Computed values

| formula | symmetry | case | functional | remark | result |
|---|---|---|---|---|---|
| gas-phase abstraction Rh(EtCp)(cod) + H → Rh(cyclo[CH2CH2CHCHCH2CHCHCH])(EtCp) + H2 | - | cod: 1,5-cyclooctadiene | r2SCAN-D4//ωB97X-D3(BJ) | the same calculation in ωB97M-V missed its lab check on transition metals' reaction enthalpies | reaction enthalpy at 298 K -77.5 kJ/mol |
| InGaZnO₄ | P2/m | defect pair of the hydrogen interstitial and an indium-site vacancy, cation-ordered structure, In site coordinated by 6 O, average distance 2.19 Å, total magnetic moment 1 μB for q = -1 and 0 μB for q = -2 | r²SCAN | such barriers missed their lab check, and real ones can be far lower | classical capture barrier from the configuration-coordinate curves (electron capture at charge -1) 0.18 eV |
| HfSiO4 | I41/amd | Ge on Hf's site, net spin 1 μB at charge +1 and 0 μB at charge 0 | DD-r2SCAN | such values missed their lab check | relaxation energy (charge +1, from the geometry of charge 0) 1.12 eV; Huang Rhys factor (charge +1, from the geometry of charge 0) 28; effective phonon energy (charge +1, along the +1/0 configuration coordinate) 33 meV; relaxation energy (charge 0, from the geometry of charge +1) 1.48 eV; Huang Rhys factor (charge 0, from the geometry of charge +1) 35; effective phonon energy (charge 0, along the +1/0 configuration coordinate) 37 meV |
| clean Si(001)-2×1 | - | reaction Si4H10(g) → Si2H5* + Si2H5* (dissociative adsorption; the two halves go to the two atoms of one dimer) at whichever two nearby dimer atoms give the lowest path (bare Si and bare Si), 2.36 nm² cell | r2SCAN+rVV10 | - | zero-point correction to the activation barrier (from the adsorbed state) -0.02 eV; zero-point correction to the transition-state energy (relative to the separated reactants) -0.02 eV; zero-point correction to the adsorption energy before reaction 0.01 eV; zero-point correction to the reaction energy (from the separated reactants to the product) 0.04 eV |
| a single Ge adatom on bare RuAl(110) | - | - | RPBE | not checked against measurements | adsorption energy from the free atom (negative if bound) -4.439 eV |
| thermal atomic layer deposition of TiSi₂ on the Si-terminated (021) surface of C49-phase TiSi₂ (lattice parameters a < c < b) using TiF₄ followed by SiH₄ | - | doses: 10 Pa for 2 s then 100 Pa for 10 s, with 5 s purges | a mean-field microkinetic model on r2SCAN+rVV10//rev-vdW-DF2 (worse than guessing on published processes) | this model missed its lab check; some by-products' volatility is assumed; a dose's limit may be the assumed depth at some temperatures | lowest temperature of the ALD window (scanned from 50 to 400 °C) 225 °C |
| an O vacancy near the interface of GeO2 on Ge(001) | - | 2.7 Å into the amorphous GeO2 from interface 1, at a site bonded to 2 Ge | HISS | one site in one model; includes a wider rearrangement of the stack; the carrier is trapped on other atoms nearby; its rebonding leaves an atom further out short of a bond; not converged with the cell's size; a charge may be bound only by the small cell; the same calculation in HSE06 missed its lab check | effective correlation energy U (charge -1) -0.74 eV |
| a parallel bilayer of CdCl2 on GaSe in AbbA AbC stacking | - | sites lettered from the bottom, anions in capitals, strained to a common lattice | rev-vdW-DF2 | not checked against measurements | electrostatic potential step (vacuum above minus below) 4.7 mV |
| InP (F-43m) with Hf on 3.12% of the In sites (6.1×10²⁰ cm⁻³) | - | periodic array of neutral dopants, at the undoped r2SCAN+rVV10 lattice, no spin-orbit coupling | LAK on r2SCAN geometries | not checked against measurements; dopant states pin the Fermi level, so the carrier count is an estimate | magnetic moment per dopant 0.94 μB; magnetic moment on Hf 0.41 μB; magnetic moment on Hf's neighbors -0.04 μB |
| 4H-SiC | - | substitutional iridium on the silicon site, 4H polytype, charge -1, spin 1, on the hexagonal site of Si, about Cs symmetry, nucleus: C with 3 Si at 1.84 to 1.85 Å and 1 Ir at 2.04 Å, 2.04 Å from the atom with the most spin | r2SCAN on HSE06 geometries | the ground state is unsure; in a test radical the isotropic part was over 25% off the all-electron value | isotropic ¹³C hyperfine coupling a 8.64 MHz; axial ¹³C hyperfine coupling b (A∥ = a + 2b) 5.88 MHz |
| amorphous multicomponent oxide with In, Ga and Zn cations in a mole ratio of 3:2:1 | - | O atom (bonded to 1 In, 1 Ga and 1 Zn; 2.61 Å from the defect) at interstitial H (charge -1; as H on metal; nearest metals In at 1.8 Å, In at 2.2 Å, Zn at 2.8 Å, In at 3.2 Å and Ga at 3.4 Å) | LAK on r2SCAN geometries | such values missed their lab check; a learned potential made the glass; usually not the lowest form at this charge | quadrupole coupling C_Q of ¹⁷O 5.46 MHz |
| aqueous cleavage of the Si-Si bond of SiH(OSiH3)2-SiH3 (a cluster model of silicon's native oxide) by F⁻ with NH4⁺ | - | extra explicit H2O: 3, etchant: 1 mol/L, preassociated, mechanism: associative | ωB97M-V/SMD//B3LYP-D4 | this method missed its lab check | electronic energy of the reactant complex relative to the separated reactants -42.4 kJ/mol; electronic energy of the first transition state relative to the separated reactants (Si-F forms) -31.6 kJ/mol; electronic energy of the first intermediate relative to the separated reactants (adduct) -51.4 kJ/mol; electronic energy of the second transition state relative to the separated reactants (Si-Si breaks) -12.5 kJ/mol; electronic energy of the second intermediate relative to the separated reactants (with the bond broken and a new group on the center) -25.6 kJ/mol; electronic energy of the third transition state relative to the separated reactants (2 H transfers) 4.7 kJ/mol |
| α-Al2O3 | R-3c | Zn on Al's site next to a vacancy of O, charge +2, spin 1/2, about C1 symmetry, nucleus: Zn with 5 O at 1.90 to 2.01 Å, part of the defect, 2.0 Å from the atom with the most spin | r2SCAN on HSE06 geometries | the isotropic part lacks core polarization | isotropic ⁶⁷Zn hyperfine coupling a -77.7 MHz; axial ⁶⁷Zn hyperfine coupling b (A∥ = a + 2b) -18.5 MHz |
| cyclo[C(CCH₃)CHCHCHCH]* + * → cyclo[C(CCH₂)CHCHCHCH]* + H* on CoSi₂(110) (Co/Si-terminated) | - | - | harmonic transition-state theory on r2SCAN+rVV10//rev-vdW-DF2 | the same calculation in rev-vdW-DF2 missed its lab check on barriers; the surface itself rearranges | log10 of the forward rate constant in s⁻¹ (200 °C) 4.7; log10 of the forward rate constant in s⁻¹ (300 °C) 6.1; log10 of the forward rate constant in s⁻¹ (400 °C) 7.0 |
| V_P-F complex near the interface of Al₂O₃ on In-terminated InP(001) | - | 2.0 Å inside InP from interface 1, the cation-terminated top InP (001) surface capped by Al₂O₃ | r²SCAN | one site in one model; not checked against measurements | binding energy (positive if bound) relative to a free F atom (charge +2 before and after) 5.71 eV |
| the first intermediate in the aqueous cleavage of the Ge-Ge bond of Ge(GeH3)(OH)2-GeH3 (a cluster model of germanium) by F⁻ | - | no further explicit waters, etchant at 1 mol/L, associative path; at this point: adduct | B3LYP-D4/C-PCM | - | Ge-Ge distance (bond to the leaving group) 2.444 Å; Ge-F distance (new bond) 2.090 Å; angle between the new bond and the bond to the leaving group 85 degrees |
| α-TeO₂ | P4₁2₁2 | substitutional platinum on the tellurium site | r²SCAN | a lower state may be missing; the spin is unsure | unpaired electrons (charge +3) 1 |
| amorphous In-Ga oxide (In:Ga = 1:5) | - | O atom (bonded to 3 Ga; 2.83 Å from the defect) at interstitial H (charge -1; as a hydroxyl; nearest metals Ga at 2.2 Å, Ga at 2.3 Å, In at 2.7 Å, Ga at 3.3 Å and Ga at 3.6 Å) | r²SCAN | not checked against measurements; a learned potential made the glass; the structure isn't a minimum in HSE06; it may ionize in a larger cell; metals trap two of the electrons, and in HSE06 such forms are almost never as stable as charge +1; without the cell's charged background, about 0.2 eV higher per unit of positive charge; with the core hole its sign may differ | initial-state O 1s binding-energy shift (relative to its element's mean in the defect-free film) -0.02 eV; initial-state O 1s binding-energy shift (relative to the same atom without the defect) -0.19 eV |
| amorphous Ga-Zn oxide (Ga:Zn = 1:1) | - | Zn atom (bonded to 4 O; 3.82 Å from the defect) at an O vacancy (charge 0; the missing O was bonded to 2 Ga and 1 Zn; nearest metals Zn at 1.4 Å, Ga at 1.7 Å, Ga at 3.0 Å, Ga at 3.1 Å and Ga at 3.4 Å) | LAK on r2SCAN geometries | such values missed their lab check; a learned potential made the glass | quadrupole coupling C_Q of ⁶⁷Zn -28.7 MHz |
| cubic diamond (C) | - | defect pair of oxygen on a lattice site and oxygen on a lattice site, charge +1, Cs symmetry, atom: the defect's O with the shorter distance to its nearest C, with 2 C as neighbours | HSE06 at r2SCAN's lattice | - | single-atom (Einstein) wavenumber (stiffest axis, with all other atoms held, 96-site cell, one k-point) 886 cm-1 |
| Ti₅Si₃ | P6₃/mcm | structure type Mn₅Si₃, shear plane (011̄0), shear direction [21̄1̄0], other σij = 0 | r²SCAN | run without spin, though a magnetic state lies lower at the highest stress | strain normal to the plane (at 1.4% shear strain) 0.0 %; strain normal to the plane (at 3.5% shear strain) 0.1 %; strain normal to the plane (at 7% shear strain) 0.2 %; strain normal to the plane (at 10.5% shear strain) 0.6 %; strain normal to the plane (at 14% shear strain) 1.0 %; strain normal to the plane (at 17.5% shear strain) 1.5 % |
| the reaction C2H4* → CH2CH* + H* on Al-terminated D023-ZrAl3(110) | - | - | harmonic transition-state theory on RPBE//rev-vdW-DF2 | - | log10 of the forward rate constant in s⁻¹ (200 °C) 0.2; log10 of the forward rate constant in s⁻¹ (300 °C) 2.5; log10 of the forward rate constant in s⁻¹ (400 °C) 4.0; log10 of the backward rate constant in s⁻¹ (300 °C, per site at unit coverages) 4.3; log10 of the reaction probability per collision from the gas (300 °C) -9.7 |
| hydroxylated (0001) surface of wurtzite ZnO with 5.6 bridging OH groups per nm² | - | Si atom (bonded to 3 H and N, and to O of the surface; one of 2 alike) of intact adsorbed trisilylamine, surface coverage 0.92 nm⁻² | r2SCAN on r2SCAN+rVV10 geometries | the slab has an unscreened polarization field; at best metastable, as a reacted form is lower; a bond of the surface opens | Bader charge of Si (ground state) 2.85 e; Bader charge of Si (with the core hole, counting its charge) 2.24 e; adsorbate's gain of Bader electrons with the core hole (which overstates the charge transfer) 0.37; range of the initial-state Si 2p3/2 shifts over the like atoms (highest less lowest) 0.23 eV |
| α-cristobalite SiO₂(101) surface with 4.9 single silanol groups/nm² | - | reaction O-AlEt2* + N2H4 → O-AlEt(NHNH2)* + C2H6 (co-reactant's ligand exchange; following O-H* + AlEt3 → O-AlEt2* + C2H6; the grafted Al is bonded to one O and one OH of the surface), cell area 1.63 nm² | r2SCAN+rVV10 | not checked against measurements; includes a rearrangement of the surface | adsorption energy before reaction (negative if bound) -1.20 eV |
| Ge4SeS3 | P-1 | Cd on Ge's site, an ordered alloy, on the 2i site with 3 S neighbours at a mean 2.44 Å | r2SCAN+rVV10 with HSE06 band edges | a further charge may be stable | only stable charge 0.00 e |
| interstitial B at the coincidence interface of Al3Sc(111) with N-terminated TiN(111) | - | most stable interstitial site, one solute atom per 0.87 nm², matched at 1:4 surface cells, rotated by 0°, TiN strained by -3.4% and -3.4% | r²SCAN | not checked against measurements; an idealized interface, with no sites tried inside the TiN | segregation energy from an interstitial site in bulk Al3Sc (negative if bound) -0.04 eV |
| monoclinic HfO2 | P21/c | S on O's site next to Y on Hf's site, charge 0, spin 1/2, on the O site with 3 Hf at a mean 2.08 Å, about C1 symmetry, nucleus: O with 3 Hf at 2.11 to 2.24 Å and 1 Y at 2.32 Å, 2.92 Å from the atom with the most spin | HSE | this charge is never the stable one | principal ¹⁷O hyperfine value (smallest in size) -7.27 MHz; principal ¹⁷O hyperfine value (middle in size) -7.31 MHz; principal ¹⁷O hyperfine value (largest in size) -24.4 MHz; core-polarization part of the isotropic ¹⁷O hyperfine coupling 4.59 MHz |
| amorphous As2Se3 | - | reaction As-Se + HCl → As-Cl + H-Se of one molecule with one As-Se bond, at one 2.42 Å bond picked for a low transition state, with the attacked As bonded to 3 Se, and the leaving Se to 2 As at an angle of 105° to the bond | rev-vdW-DF2 on r2SCAN+rVV10 geometries | not checked against measurements; a learned potential made the glass | energy of the molecule beside the bond before it reacts (relative to the free gas and the empty glass) -0.42 eV |
| amorphous multicomponent oxide with In, Ga and Zn cations in a mole ratio of 1:4:1 | - | O atom (bonded to 3 Ga; 3.74 Å from the defect) at interstitial H (charge +1; as a hydroxyl; nearest metals Ga at 2.3 Å, Ga at 2.6 Å, In at 2.7 Å, Zn at 3.0 Å and Ga at 3.2 Å) | LAK on r2SCAN geometries | such values missed their lab check; a learned potential made the glass | quadrupole coupling C_Q of ¹⁷O 5.36 MHz |
| InMe3 adsorbed on GaN(0001), with H on three in four of the top Ga atoms | - | coverage 0.95 per nm², reacted: split into InCH3 (on Ga), CH3 (on Ga) and CH4 (with H from the surface, unbound), 2 In-C bonds opened | ωB97M-V//r2SCAN+rVV10 | not checked against measurements; the slab has an unscreened polarization field; other products may be lower | reactive adsorption energy from the gas (negative if exothermic) -2.96 eV |
| a shorted capacitor of tetragonal (P4mm) BaTiO3 (001) between Cr(001) electrodes | - | 16 cation planes thick, ending in TiO2 below and BaO above, bcc Cr strained to fit the film, abrupt single-domain model, polarized away from the top interface, reached by spontaneous reversal from the opposite polarity, at the interface that the polarization points toward | r2SCAN+rVV10 | not checked against measurements | distance from the film's outermost cations to the electrode's first plane 1.80 Å; buckling of the electrode's first plane 0.00 Å; Bader charge of the nearer half of the electrode 2.90 e/nm²; mean Bader charge of the film's outermost O -1.27 e; greatest height of the film's O beyond its outermost cations -0.08 Å |
| unpassivated (010) face of β-Ga₂O₃ | - | ordered monolayer of the carboxylic acid C11H5F17O2 (R-COOH → RCOO* + H*, R = 1H,1H,2H,2H-perfluorodecyl, H* on a surface anion), 2.91 molecules/nm², 2 per cell | BEEF-vdW on rev-vdW-DF2 geometries | not checked against measurements; the uncoated surface has a lower, rebuilt form | reaction energy per molecule (from the uncoated surface and the gas, negative if favourable) -3.06 eV |